According to r2SCAN+rVV10, CoAl₂Se₄ (space group P2₁/m) has a mass density of 4.50 g/cm^3 and an energy relative to the most stable decomposition products of 14 meV per atom. At the DFT (r2SCAN) level, NbFeSn (space group F-43m) shows a mass density of 8.09 g/cm^3, an energy relative to the most stable decomposition products of 86 meV per atom, a cohesion energy of 4.81 eV atom⁻¹ and a D(EF) of 0.34 per eV per atom. According to r2SCAN+U+rVV10, BiTiO₃ (space group P1̄) has a mass density of 7.25 g/cm^3, an energy relative to the most stable decomposition products of 40 meV per atom and a D(EF) of 0.04 per eV per atom. At the DFT (r2SCAN) level, Ba₂Sr₂BeO₅ (space group Pmc2₁) shows a mass density of 5.24 g/cm^3, an energy relative to the most stable decomposition products of 27 meV per atom and a cohesion energy of 5.46 eV atom⁻¹. According to r2SCAN+rVV10, sulfur monoxide (space group R3̄) has a mass density of 1.91 g/cm^3, an energy relative to the most stable decomposition products of 54 meV per atom and a cohesion energy of 3.71 eV atom⁻¹. According to DFT (r2SCAN), YTa₃N₆ (space group P6₃/m) has a mass density of 9.29 g/cm^3, an energy relative to the most stable decomposition products of 17 meV per atom and a cohesion energy of 7.09 eV atom⁻¹. According to r2SCAN+rVV10, MgSiO2(CO3) (space group P21) has a mass density of 2.65 g/cm^3, an energy relative to the most stable decomposition products of 187 meV per atom and a cohesion energy of 5.94 eV atom⁻¹. When In2O3 (R-3c) is measured, the density is 7.311 g/cm³ (hexagonal). When In2O3 (Ia-3) is measured, the cohesive energy is 4.46 eV per atom (heats of formation). According to r2SCAN+rVV10, corundum-type In2O3 (space group R-3c) has a mass density of 7.29 g/cm^3 and a cohesion energy of 4.66 eV atom⁻¹.